First-principles data

Task: estimate the PBEsol (partly with r2SCAN force constants) + T-matrix and Boltzmann transport result for Mg_{Zn} in IGZO (ZnInGaO₄) [R3m] (ordered model, neutral, 1e20 defects/cm³, averaged over directions) (remark: the same calculation in r2SCAN missed its lab check; the real, disordered material conducts heat much less well).
Answer: κ_L (300 K, boundary MFP 20 nm) 5.12 W/m·K, κ_L (300 K, boundary MFP 100 nm) 9.08 W/m·K and κ_L (300 K, boundary MFP 1000 nm) 15.6 W/m·K

Task: estimate the DFT-r2SCAN result for the recoil ejection of Ge(SH) from the surface of Ge(100)-(2×1), with one SH and one H on each dimer, and every SH on the same side of the row (kick along the outward normal to the group Ge(SH) as a whole, which has 3 Ge-Ge bonds to the surface and whose Ge lies 2.38 Å below the highest atom, 1.28 nm² cell at 0 K) (remark: this method missed its lab check on differences between elements' cohesive energies).
Answer: rigid separation energy of neutral Ge(SH) from the surface (no atoms relaxed) 5.00 eV